Calculated properties

At the scalar-relativistic r²SCAN level, a free pair of neutral potassium and zinc atoms (positive sign corresponds to δ+ on Zn, lowest electronic state obtained) shows a μ(R = 3 Å) of -0.77 D and a μ(R = 3.25 Å) of -1.18 D.

According to ωB97X-D3(BJ), gaseous Ir(N(CH3)2)(CO)2 has a permanent electric dipole moment (μ) of 2.87 D.

According to scalar-relativistic r²SCAN, a free pair of neutral cobalt and tantalum atoms (positive sign corresponds to δ+ on Ta, lowest electronic state obtained) has a μ(R = 0.3 Å) of -0.41 D, a μ(R = 0.35 Å) of 0.62 D, a μ(R = 0.4 Å) of -1.05 D, a μ(R = 0.45 Å) of -0.17 D, a μ(R = 0.5 Å) of -0.08 D and a μ(R = 0.6 Å) of 4.42 D.

According to rev-vdW-DF2, gaseous BiBr3 (from the crystal with space group P21/c, 4 formula units per primitive cell) (remark: the crystal's bond lengths may be wrong, to judge by measurements) has a net dipole moment of 3.19 D, a lowest harmonic vibrational wavenumber of 60 cm-1 and an average bismuth–bromine bond length of 2.610 Å.

According to PBE0-D3(BJ), gaseous SiF3(NHMe) has a molecular dipole of 2.97 D, a HOMO energy, E_HOMO of -7.83 eV, a theoretical ΔE_HOMO-LUMO of 7.42 eV, a zero-point vibrational correction of 169.1 kJ mol⁻¹, a standard absolute molar entropy, 298 K of 361 J/(mol K) and a harmonic frequency of the strongest IR band of 957 cm-1.

At the PBE0-D3(BJ) level, gaseous [Sc(NHMe)3]2 shows a molecular dipole of 0.01 D, a HOMO energy, E_HOMO of -5.93 eV, a theoretical ΔE_HOMO-LUMO of 5.35 eV, a zero-point vibrational correction of 840.0 kJ mol⁻¹, a standard absolute molar entropy, 298 K of 714 J/(mol K) and a harmonic frequency of the strongest IR band of 2974 cm-1.

According to ωB97M-V without VV10//ωB97X-D3(BJ), gaseous NbCl4(SMe) (name: tetrachloro(methanethiolato)niobium) has a magnitude of the dipole moment of 2.17 D.

According to PBE0-D3(BJ), gaseous GaH2I has a molecular dipole of 1.65 D, a HOMO energy, E_HOMO of -7.46 eV, a theoretical ΔE_HOMO-LUMO of 5.47 eV, a zero-point vibrational correction of 36.4 kJ mol⁻¹, a standard absolute molar entropy, 298 K of 284 J/(mol K) and a harmonic frequency of the strongest IR band of 727 cm-1.

At the PBE0-D3(BJ) level, gaseous YCp3(AsH3) shows a molecular dipole of 2.22 D, a HOMO energy, E_HOMO of -5.48 eV, a theoretical ΔE_HOMO-LUMO of 4.76 eV, a zero-point vibrational correction of 725.0 kJ mol⁻¹, a standard absolute molar entropy, 298 K of 562 J/(mol K) and a harmonic frequency of the strongest IR band of 791 cm-1.

According to PBE0-D3(BJ), gaseous SeClBr has a molecular dipole of 0.90 D, a HOMO energy, E_HOMO of -6.92 eV, a theoretical ΔE_HOMO-LUMO of 4.02 eV, a zero-point vibrational correction of 5.2 kJ mol⁻¹, a standard absolute molar entropy, 298 K of 312 J/(mol K) and a harmonic frequency of the strongest IR band of 422 cm-1.

According to scalar-relativistic r²SCAN, a free pair of neutral titanium and hafnium atoms (positive sign corresponds to δ+ on Hf, lowest electronic state obtained) has a μ(R = 0.7 Å) of 0.08 D, a μ(R = 0.8 Å) of -0.70 D, a μ(R = 0.9 Å) of -0.44 D, a μ(R = 1 Å) of -0.14 D, a μ(R = 1.1 Å) of -0.04 D and a μ(R = 1.2 Å) of -0.33 D.

According to rev-vdW-DF2, gaseous Zn4(OtBu)4(Et)4 (from the crystal with space group P-1, 2 formula units per primitive cell, an ordered model of a disordered crystal) has a net dipole moment of 0.08 D, an average zinc–carbon bond length of 1.977 Å and an average zinc–oxygen bond length of 2.100 Å.

At the PBE0-D3(BJ) level, gaseous PMe3 shows a molecular dipole of 1.29 D, a HOMO energy, E_HOMO of -6.33 eV, a theoretical ΔE_HOMO-LUMO of 6.17 eV, a zero-point vibrational correction of 295.4 kJ mol⁻¹, a standard absolute molar entropy, 298 K of 315 J/(mol K) and a harmonic frequency of the strongest IR band of 3033 cm-1.

At the ωB97M-V without VV10//ωB97X-D3(BJ) level, gaseous AgCp (name: (cyclopentadienyl)silver) shows a magnitude of the dipole moment of 4.48 D.

At the PBE0-D3(BJ) level, gaseous SbCl2(OSiMe3) shows a molecular dipole of 1.97 D, a HOMO energy, E_HOMO of -8.21 eV, a theoretical ΔE_HOMO-LUMO of 6.69 eV, a zero-point vibrational correction of 308.8 kJ mol⁻¹, a standard absolute molar entropy, 298 K of 492 J/(mol K) and a harmonic frequency of the strongest IR band of 927 cm-1.

At the ωB97X-D3(BJ) level, gaseous Ir(N(CH3)2)F5 (remark: spin-contaminated) shows a permanent electric dipole moment (μ) of 9.05 D.